Simulation summary

Task: estimate the rev-vdW-DF2 result for Ge2S2SeTe (#6) ((100) in-plane biaxial strain of +1.5%) (remark: doubtful).
Answer: total energy per atom referenced to zero strain 3.768 meV atom⁻¹

Q: What does PET-OMAD-S (machine-learned potential) give for V5S4 (I4/m) (+1% uniaxial strain along [001])?
A: The total energy per atom referenced to zero strain is 1.034 meV atom⁻¹ and the uniaxial stress σ (positive in tension) is 2.411 GPa.

Q: What does Stillinger-Weber (force field) give for ordered Cd0.625Hg0.375S (#156) ((11-20) in-plane biaxial strain of +0.8%)?
A: The total energy per atom referenced to zero strain is 1.225 meV atom⁻¹ and the average in-plane stress (tensile positive) is 0.979 GPa.

Q: What does PET-OMat-S (machine-learned potential) give for CoIn2TiO6 (#146) ((0001) in-plane biaxial strain of +0.75%)?
A: The total energy per atom referenced to zero strain is 1.385 meV atom⁻¹ and the average in-plane stress (tensile positive) is 2.373 GPa.

Q: What does PBEsol give for La7YO12 (#6) ((001) in-plane biaxial strain of -0.8%)?
A: The total energy per atom referenced to zero strain is 1.438 meV atom⁻¹ and the average in-plane stress (tensile positive) is -1.788 GPa.

Q: What does PBEsol give for Ag2ZnGa2S5 (#8) ((001) in-plane biaxial strain of -1%)?
A: The total energy per atom referenced to zero strain is 1.161 meV atom⁻¹ and the average in-plane stress (tensile positive) is -0.836 GPa.

Task: estimate the PBEsol result for CsHgTlCl6 (#149) (ε_[11-20] = +2%, uniaxial).
Answer: total energy per atom referenced to zero strain 0.360 meV atom⁻¹ and uniaxial stress σ (positive in tension) 0.178 GPa

Task: estimate the PET-MAD-S 1.6 (machine-learned potential) result for 2H-zinc(II) selenide (ε_[11-20] = +1.5%, uniaxial).
Answer: total energy per atom referenced to zero strain 1.177 meV atom⁻¹ and uniaxial stress σ (positive in tension) 1.127 GPa